Computed values

When gaseous GeF(NH2)3⁻ (doublet, anion of: triaminofluorogermane) is calculated with ωB97X-D3(BJ) (remark: the ion is at best metastable), the minimum Hirshfeld spin population on a single amido ligand is 0.04 and the maximum Hirshfeld spin population (α − β) of one NH₂ fragment is 0.21.
When the reaction O-H* + HfCp2Me2 → O-Hf(C5H5)Me2* + CpH (HfCp2Me2 = bis(cyclopentadienyl)dimethylhafnium) at a full inhibitor layer of acetic acid (bound by AcOH + OH* → C2H3O2* + H2O; 6.7 per nm²), less one molecule per cell, on amorphous HfO2 with 6.7 OH per nm² (1.19 nm² cell) is calculated with rev-vdW-DF2//r2SCAN+rVV10 (remark: not checked against measurements; a surface atom is drawn up, over an unknown barrier; from a constrained structure, not a true saddle; one patch of a glass that a learned potential made), the TS energy relative to separated reactants is 1.87 eV, the E<sub>TS</sub> − E<sub>IS</sub>, with the adsorbed state as initial state (IS) is 2.50 eV and the ΔE‡ shift of the TS level by the inhibitor (inhibited − uninhibited, best site on each) is 1.64 eV.